## trigonal Li<sub>4</sub>P<sub>2</sub>S<sub>6</sub> (P-3m1)
r2SCAN shifted to the HSE06 gap results
energy at which direct absorption first reaches 1 per micrometre: 4.27 eV
computed absorption edge offset above E<sub>g</sub>: 0.54 eV
energy at which direct absorption first reaches 10 per micrometre: 4.55 eV
absorption coefficient at 589 nm from direct transitions: 0.00 per μm
photovoltaic efficiency limit of a 0.5 μm film from direct optical transitions: 0.0 %

## triclinic Sr<sub>3</sub>TeO<sub>6</sub> (P-1)
HSE06 results
computed E<sub>g</sub>^dir: 5.12 eV
computed E<sub>g</sub> (with SOC): 5.13 eV
computed minimum direct band gap with spin-orbit coupling: 5.13 eV

## monoclinic UO<sub>2</sub>(IO<sub>3</sub>)<sub>2</sub> (P2<sub>1</sub>/c)
r2SCAN results
energy offset between the first and second valence bands: 0.00 eV

## Ta5NbRh2 (P-4m2)
r2SCAN results
interband part of Im ε(ω) at a photon energy of 0.5 eV: 90
interband part of Im ε(ω) at a photon energy of 0.75 eV: 69
interband part of Im ε(ω) at a photon energy of 1 eV: 52
interband part of Im ε(ω) at a photon energy of 1.25 eV: 46
interband part of Im ε(ω) at a photon energy of 1.5 eV: 45
interband part of Im ε(ω) at a photon energy of 2 eV: 38

## monoclinic Y<sub>2</sub>NiAu (P2<sub>1</sub>/m)
r2SCAN results
L* value: 81
CIELAB red-green coordinate a*: -2
b* value: 4
C*: 4

## V3OF11 (Pc)
r2SCAN+U+rVV10 results
elastic modulus c<sub>11</sub>: 36.0 GPa
elastic modulus c<sub>12</sub>: 11.9 GPa
elastic modulus c<sub>13</sub>: 12.7 GPa
elastic modulus c<sub>22</sub>: 42.8 GPa
elastic modulus c<sub>23</sub>: 27.7 GPa
elastic modulus c<sub>33</sub>: 81.7 GPa

## rhombohedral Sc<sub>4</sub>Ni<sub>2</sub>Zn (R-3m)
r2SCAN results
formation energy from the elements: -0.32 eV atom⁻¹

## Y4SiSe3 (Pm-3m)
HSE06 results
computed energy gap: 0.00 eV

## monoclinic Ca<sub>2</sub>BiMnO<sub>6</sub> (C2/m)
r2SCAN+U shifted to the HSE06 gap results
refractive index along the b axis at 589 nm: 2.36
refractive index n in the crystallographic c direction at λ = 589 nm: 2.41
refractive index at 589 nm normal to the bc plane: 2.80

## cubic Sc<sub>2</sub>MgGa (Fm-3m)
r2SCAN results
free-carrier plasma energy without interband screening: 3.02 eV
lowest plasmon energy: 13.39 eV
threshold photon energy ħω_ib for interband absorption: 0.54 eV
plasmonic figure of merit −ε′/ε″ at 633 nm: 0.23
solar absorptance of an opaque sample: 45 %
visible light transmittance of a 10 nm film: 25 %

## triclinic Sr<sub>2</sub>CoTcO<sub>6</sub> (P-1)
r2SCAN+U results
computed E<sub>g</sub>^dir: 0.35 eV

## orthorhombic Sc<sub>3</sub>Hf<sub>2</sub>Zr<sub>3</sub> (Immm)
r2SCAN results
elastic modulus c<sub>44</sub>: 44.0 GPa
elastic modulus c<sub>55</sub>: 45.8 GPa
elastic modulus c<sub>66</sub>: 46.7 GPa

## tetragonal BaLaCuRuO<sub>6</sub> (I-4)
r2SCAN+U results
magnitude of C<sub>Q</sub>(La): 67.7 MHz
highest La NQR frequency: 14.5 MHz
Cu-site V<sub>zz</sub>: -19.3 ×10²¹ V/m²
asymmetry parameter of the electric field gradient at Cu: 0.00
magnitude of C<sub>Q</sub>(Cu): 102 MHz
highest Cu NQR frequency: 51.2 MHz

## Sc2Pt2Ga3Ge (Cm)
r2SCAN results
free-carrier plasma energy without interband screening: 3.65 eV
lowest of the three principal unscreened plasma energies: 2.72 eV
lowest plasmon energy: 15.63 eV
solar absorptance of an opaque sample: 46 %
visible light transmittance of a 10 nm film: 21 %
hyperbolic spectral bandwidth Δ(ħω): 0.00 eV

## orthorhombic CaLaPd<sub>2</sub>Ge<sub>4</sub> (Amm2)
r2SCAN results
Ge 4s PDOS per atom integrated over occupied states: 1.4
occupied Ge 4s band centre relative to E<sub>F</sub>: -8.71 eV
Ge 4p PDOS per atom integrated over occupied states: 2.9
occupied Ge 4p band centre relative to E<sub>F</sub>: -3.06 eV

## tetragonal BaAl<sub>11</sub> (I4<sub>1</sub>/amd)
r2SCAN results
Ba-site V<sub>zz</sub>: 1.45 ×10²¹ V/m²
asymmetry parameter of the electric field gradient at Ba: 0.00
magnitude of C<sub>Q</sub>(Ba): 8.25 MHz
highest Ba NQR frequency: 4.12 MHz

## Tc3Pd (P63/mmc)
r2SCAN results
optical absorption per unit volume of a small spherical particle in water between 400 and 700 nm: 5.6 μm²/μm³
optical absorption per unit volume of a small spherical particle in water between 700 and 1350 nm: 2.5 μm²/μm³

## trigonal CdMnS<sub>2</sub> (P3m1)
r2SCAN results
average volume of cadmium atoms by Bader partitioning: 20.0 Å³
average volume of manganese atoms by Bader partitioning: 14.5 Å³
average volume of sulfur atoms by Bader partitioning: 29.7 Å³

## monoclinic C<sub>12</sub>H<sub>8</sub>N<sub>2</sub>O<sub>4</sub>Se (C2/c)
r2SCAN+rVV10 results
Bader partial charge averaged over C sites: 0.01 e
Bader partial charge averaged over H sites: 0.11 e
Bader partial charge averaged over O sites: -0.50 e
Bader partial charge averaged over N sites: 0.34 e
Bader partial charge averaged over Se sites: 0.39 e

## orthorhombic KLiY<sub>2</sub>Se<sub>4</sub> (Cmcm)
r2SCAN+rVV10 results
Li–Se nearest-neighbor distance: 2.46 Å
Y–Se nearest-neighbor distance: 2.84 Å
K–Se nearest-neighbor distance: 3.22 Å

## Sc5Ti (Cmmm)
r2SCAN results
shear modulus G: 26.9 GPa
Young's modulus: 70.2 GPa
Poisson's coefficient ν: 0.31
mass per unit volume: 3.16 g/cm3
bulk modulus under hydrostatic loading: 60.4 GPa
universal anisotropy index (5G_V/G<sub>R</sub> + K<sub>V</sub>/K<sub>R</sub> − 6): 3.8

## rhombohedral K<sub>2</sub>Hf(OH)<sub>6</sub> (R-3)
HSE06 results
computed E<sub>g</sub>^dir: 7.06 eV
computed E<sub>g</sub> (with SOC): 6.92 eV
computed minimum direct band gap with spin-orbit coupling: 7.05 eV

## Y6N3SeS2 (C2/m)
r2SCAN results
density of states at the Fermi energy: 0.33 per eV per atom

## trigonal Rb<sub>3</sub>TlRu<sub>2</sub>O<sub>8</sub> (P-3m1)
r2SCAN shifted to the HSE06 gap results
computed absorption edge offset above E<sub>g</sub>: 0.00 eV
energy at which direct absorption first reaches 10 per micrometre: 2.68 eV
absorption coefficient at 589 nm from direct transitions: 0.00 per μm
photovoltaic efficiency limit of a 0.5 μm film from direct optical transitions: 11.2 %